HSE06 (partly with r2SCAN force constants) + T-matrix and Boltzmann transport gives a tungsten substitutional on hafnium (W_Hf) in monoclinic HfO2 (+2 charge state, 1 × 10²⁰ defects per cm³, excluding phonon scattering by free carriers) (remark: the same calculation in r2SCAN missed its lab check on dopants that give free carriers; the defect's scattering is probably a little low; the change in the bonds probably reaches beyond the atoms calculated; the host's anharmonic force constants fit less well than usual) an average inverse relaxation time for phonon-defect scattering at 1.5 THz (force-constant change ΔK only) of 0.92 ns⁻¹, an average inverse relaxation time for phonon-defect scattering at 2 THz (force-constant change ΔK only) of 3.7 ns⁻¹, an average inverse relaxation time for phonon-defect scattering at 3 THz (force-constant change ΔK only) of 27 ns⁻¹, an average inverse relaxation time for phonon-defect scattering at 4 THz (force-constant change ΔK only) of 40 ns⁻¹, an average inverse relaxation time for phonon-defect scattering at 6 THz (force-constant change ΔK only) of 58 ns⁻¹ and an average inverse relaxation time for phonon-defect scattering at 8 THz (force-constant change ΔK only) of 79 ns⁻¹.
HSE06 (partly with r2SCAN force constants) + T-matrix and Boltzmann transport gives Sb on Ga's site in wurtzite GaN in P63mc (neutral, 1e20 defects/cm³) (remark: the same calculation in r2SCAN missed its lab check) an average inverse relaxation time for phonon-defect scattering at 1 THz (force-constant change ΔK only) of 0.21 ns⁻¹, an average inverse relaxation time for phonon-defect scattering at 1.5 THz (force-constant change ΔK only) of 1.4 ns⁻¹, an average inverse relaxation time for phonon-defect scattering at 2 THz (force-constant change ΔK only) of 6.9 ns⁻¹, an average inverse relaxation time for phonon-defect scattering at 3 THz (force-constant change ΔK only) of 130 ns⁻¹, an average inverse relaxation time for phonon-defect scattering at 4 THz (force-constant change ΔK only) of 65 ns⁻¹ and an average inverse relaxation time for phonon-defect scattering at 6 THz (force-constant change ΔK only) of 49 ns⁻¹.
HSE06 (partly with r2SCAN force constants) + T-matrix and Boltzmann transport predicts that a zinc interstitial defect (Zn_i) in alpha-Ge (N_defect = 1E+20 cm-3, zero defect charge) (remark: the same calculation in r2SCAN missed its lab check; from a small supercell, whose images affect the defect strongly) has an average inverse relaxation time for phonon-defect scattering at 0.5 THz (force-constant change ΔK only) of 0.032 ns⁻¹, an average inverse relaxation time for phonon-defect scattering at 1 THz (force-constant change ΔK only) of 0.51 ns⁻¹, an average inverse relaxation time for phonon-defect scattering at 1.5 THz (force-constant change ΔK only) of 4.3 ns⁻¹, an average inverse relaxation time for phonon-defect scattering at 2 THz (force-constant change ΔK only) of 62 ns⁻¹, an average inverse relaxation time for phonon-defect scattering at 3 THz (force-constant change ΔK only) of 33 ns⁻¹ and an average inverse relaxation time for phonon-defect scattering at 4 THz (force-constant change ΔK only) of 28 ns⁻¹.
PBEsol (partly with r2SCAN force constants) + T-matrix and Boltzmann transport predicts that a bromine substitutional on oxygen (Br_O) in alpha-Al2O3 in R-3c, No. 167 (+1 charge state, 1 × 10²⁰ defects per cm³, excluding phonon scattering by free carriers) (remark: the same calculation in r2SCAN missed its lab check on dopants that give free carriers; the defect's scattering is probably a little low) has an average inverse relaxation time for phonon-defect scattering at 2 THz (force-constant change ΔK only) of 0.53 ns⁻¹, an average inverse relaxation time for phonon-defect scattering at 3 THz (force-constant change ΔK only) of 3.1 ns⁻¹, an average inverse relaxation time for phonon-defect scattering at 4 THz (force-constant change ΔK only) of 12 ns⁻¹, an average inverse relaxation time for phonon-defect scattering at 6 THz (force-constant change ΔK only) of 170 ns⁻¹, an average inverse relaxation time for phonon-defect scattering at 8 THz (force-constant change ΔK only) of 160 ns⁻¹ and an average inverse relaxation time for phonon-defect scattering at 12 THz (force-constant change ΔK only) of 170 ns⁻¹.
r2SCAN + T-matrix and Boltzmann transport gives a substitutional lanthanum impurity (La_C) in cubic C in Fd-3m, No. 227 (-1 charge state, 1 × 10²⁰ defects per cm³, excluding phonon scattering by free carriers) (remark: this method missed its lab check on dopants that give free carriers) an average inverse relaxation time for phonon-defect scattering at 4 THz (force-constant change ΔK only) of 2.1 ns⁻¹, an average inverse relaxation time for phonon-defect scattering at 6 THz (force-constant change ΔK only) of 15 ns⁻¹, an average inverse relaxation time for phonon-defect scattering at 8 THz (force-constant change ΔK only) of 86 ns⁻¹, an average inverse relaxation time for phonon-defect scattering at 12 THz (force-constant change ΔK only) of 370 ns⁻¹, an average inverse relaxation time for phonon-defect scattering at 16 THz (force-constant change ΔK only) of 180 ns⁻¹ and an average inverse relaxation time for phonon-defect scattering at 24 THz (force-constant change ΔK only) of 150 ns⁻¹.
HSE06 (partly with r2SCAN force constants) + T-matrix and Boltzmann transport gives interstitial Ni in 4H-SiC in P63mc (4H polytype, neutral, 1e20 defects/cm³) (remark: the same calculation in r2SCAN missed its lab check; from a small supercell, whose images affect the defect strongly) an average inverse relaxation time for phonon-defect scattering at 2 THz (force-constant change ΔK only) of 0.067 ns⁻¹, an average inverse relaxation time for phonon-defect scattering at 3 THz (force-constant change ΔK only) of 0.37 ns⁻¹, an average inverse relaxation time for phonon-defect scattering at 4 THz (force-constant change ΔK only) of 1.3 ns⁻¹, an average inverse relaxation time for phonon-defect scattering at 6 THz (force-constant change ΔK only) of 8.7 ns⁻¹, an average inverse relaxation time for phonon-defect scattering at 8 THz (force-constant change ΔK only) of 41 ns⁻¹ and an average inverse relaxation time for phonon-defect scattering at 12 THz (force-constant change ΔK only) of 52 ns⁻¹.
HSE06 (partly with r2SCAN force constants) + T-matrix and Boltzmann transport gives a hydrogen substitutional on nitrogen (H_N) in β-Si3N4 in P6_3/m, No. 176 (N(2c) site on the C3 axis, q = 0, H off-center after relaxation, n_def = 1×10²⁰ cm⁻³) (remark: the same calculation in r2SCAN missed its lab check; this method makes the pure crystal's conductivity far too high; rough, as an atom is too loosely held to be harmonic) an average inverse relaxation time for phonon-defect scattering at 2 THz (force-constant change ΔK only) of 7.5 ns⁻¹, an average inverse relaxation time for phonon-defect scattering at 3 THz (force-constant change ΔK only) of 240 ns⁻¹, an average inverse relaxation time for phonon-defect scattering at 4 THz (force-constant change ΔK only) of 200 ns⁻¹, an average inverse relaxation time for phonon-defect scattering at 6 THz (force-constant change ΔK only) of 91 ns⁻¹, an average inverse relaxation time for phonon-defect scattering at 8 THz (force-constant change ΔK only) of 110 ns⁻¹ and an average inverse relaxation time for phonon-defect scattering at 12 THz (force-constant change ΔK only) of 90 ns⁻¹.
r2SCAN + T-matrix and Boltzmann transport gives a chlorine substitutional on oxygen (Cl_O) in periclase (MgO) (+1 charge state, 1 × 10²⁰ defects per cm³, excluding phonon scattering by free carriers) (remark: this method missed its lab check on dopants that give free carriers; the defect's scattering is probably a little low) an average inverse relaxation time for phonon-defect scattering at 2 THz (force-constant change ΔK only) of 0.086 ns⁻¹, an average inverse relaxation time for phonon-defect scattering at 3 THz (force-constant change ΔK only) of 0.60 ns⁻¹, an average inverse relaxation time for phonon-defect scattering at 4 THz (force-constant change ΔK only) of 2.5 ns⁻¹, an average inverse relaxation time for phonon-defect scattering at 6 THz (force-constant change ΔK only) of 26 ns⁻¹, an average inverse relaxation time for phonon-defect scattering at 8 THz (force-constant change ΔK only) of 180 ns⁻¹ and an average inverse relaxation time for phonon-defect scattering at 12 THz (force-constant change ΔK only) of 200 ns⁻¹.